{"formula": "orthorhombic In₂AlN₂As", "sg": "Imm2, orthorhombic", "case": "tin at the indium position (Sn_In), 1/10 substitution", "xc": "r2SCAN", "lattice constant a [Å]": 3.710, "b-axis lattice constant [Å]": 10.61, "c-axis length [Å]": 5.285, "average bond length at the dopant site (3 nearest neighbors) [Å]": 2.163, "lattice volume change on a per-atom basis [%]": 0.668}
{"formula": "BaGaAl", "sg": "P3m1", "xc": "r2SCAN", "lattice constant a [Å]": 4.471, "c-axis length [Å]": 5.201}
{"formula": "MgCd3Se2Te2", "sg": "Cmm2", "case": "P substituting for Te, 1 in 8", "xc": "r2SCAN", "lattice constant a [Å]": 8.861, "b-axis lattice constant [Å]": 8.867, "c-axis length [Å]": 6.263, "average bond length at the dopant site (4 nearest neighbors) [Å]": 2.504, "lattice volume change on a per-atom basis [%]": -2.052}
{"formula": "rhombohedral CaMn₂SnO₆", "sg": "R3, rhombohedral", "case": "cobalt at the manganese position (Co_Mn) (site 2 of 2), 1/8 substitution", "xc": "HSE06", "lattice constant a [Å]": 5.247, "c-axis length [Å]": 14.51, "average bond length at the dopant site (6 nearest neighbors) [Å]": 2.180, "lattice volume change on a per-atom basis [%]": -0.739}
{"formula": "Cu7Al", "sg": "Fm-3m", "case": "Pb substituting for Al, 1 in 4", "xc": "r2SCAN", "lattice constant a [Å]": 7.298, "average bond length at the dopant site (12 nearest neighbors) [Å]": 2.680, "lattice volume change on a per-atom basis [%]": 3.063}
{"formula": "tetragonal IrCo₁₄Ni", "sg": "P4/mmm, tetragonal", "xc": "PBEsol", "lattice constant a [Å]": 4.955, "c-axis length [Å]": 6.972}
{"formula": "hexagonal BaRh₂In₉", "sg": "P6/mmm, hexagonal", "case": "palladium at the rhodium position (Pd_Rh), 1/4 substitution", "xc": "r2SCAN", "lattice constant a [Å]": 8.899, "c-axis length [Å]": 4.352, "average bond length at the dopant site (9 nearest neighbors) [Å]": 2.822, "lattice volume change on a per-atom basis [%]": 0.985}
{"formula": "monoclinic Hf₅C₄O", "sg": "C2/m, monoclinic", "case": "phosphorus at the carbon position (P_C) (site 1 of 2), 1/12 substitution", "xc": "r2SCAN", "lattice constant a [Å]": 10.89, "b-axis lattice constant [Å]": 3.297, "c-axis length [Å]": 8.099, "average bond length at the dopant site (6 nearest neighbors) [Å]": 2.459, "lattice volume change on a per-atom basis [%]": 2.976}
{"formula": "monoclinic Se₂Cl", "sg": "C2/m, monoclinic", "case": "phosphorus at the selenium position (P_Se) (3-fold site), 1/24 substitution", "xc": "r²SCAN+D3(BJ)", "lattice constant a [Å]": 12.78, "b-axis lattice constant [Å]": 3.574, "c-axis length [Å]": 7.473, "average bond length at the dopant site (3 nearest neighbors) [Å]": 2.334, "lattice volume change on a per-atom basis [%]": -0.898}
{"formula": "orthorhombic Ba₂WO₅", "sg": "Pnma, orthorhombic", "case": "calcium at the barium position (Ca_Ba) (site 1 of 2), 1/8 substitution", "xc": "HSE06", "lattice constant a [Å]": 7.448, "b-axis lattice constant [Å]": 5.715, "c-axis length [Å]": 11.32, "average bond length at the dopant site (10 nearest neighbors) [Å]": 2.812, "lattice volume change on a per-atom basis [%]": -1.828}
{"formula": "triclinic ordered PbS₀.₅Te₀.₅", "sg": "P-1, triclinic", "case": "tin at the lead position (Sn_Pb) (next to 4 S and 2 Te), 1/16 substitution", "xc": "r2SCAN", "lattice constant a [Å]": 4.406, "b-axis lattice constant [Å]": 7.576, "c-axis length [Å]": 7.701, "average bond length at the dopant site (6 nearest neighbors) [Å]": 3.041, "lattice volume change on a per-atom basis [%]": -0.493}
{"formula": "monoclinic ordered In₀.₆Ga₀.₄P₀.₄Sb₀.₆", "sg": "C2, monoclinic", "case": "cadmium at the indium position (Cd_In) (site 1 of 2), 1/9 substitution", "xc": "r2SCAN", "lattice constant a [Å]": 13.69, "b-axis lattice constant [Å]": 6.108, "c-axis length [Å]": 9.614, "average bond length at the dopant site (4 nearest neighbors) [Å]": 2.689, "lattice volume change on a per-atom basis [%]": -0.223}
{"formula": "BaLaZr2N5", "sg": "P4/mmm", "xc": "r2SCAN", "lattice constant a [Å]": 4.161, "c-axis length [Å]": 8.495, "density ρ [g/cm³]": 5.969, "average nearest-neighbor distance [Å]": 2.264, "average distance from Zr to its 5 nearest neighbors [Å]": 2.136}
{"formula": "gamma-gallium selenide", "sg": "R3m, rhombohedral", "case": "hafnium at the gallium position (Hf_Ga) (site 2 of 2), 1/14 substitution", "xc": "r²SCAN+D3(BJ)", "lattice constant a [Å]": 3.788, "c-axis length [Å]": 23.84, "average bond length at the dopant site (4 nearest neighbors) [Å]": 2.585, "lattice volume change on a per-atom basis [%]": 0.641}
{"formula": "Ge₂Te₃", "case": "nanosheet", "xc": "r2SCAN", "lattice constant a [Å]": 6.964, "z_max − z_min of the atomic positions [Å]": 3.773}
{"formula": "rhombohedral tetraarsenic triselenide", "sg": "R-3m, rhombohedral", "case": "sulfur at the selenium position (S_Se) (6-fold site), 1/21 substitution", "xc": "r²SCAN+D3(BJ)", "lattice constant a [Å]": 3.738, "c-axis length [Å]": 39.61, "average bond length at the dopant site (6 nearest neighbors) [Å]": 2.730, "lattice volume change on a per-atom basis [%]": -0.322}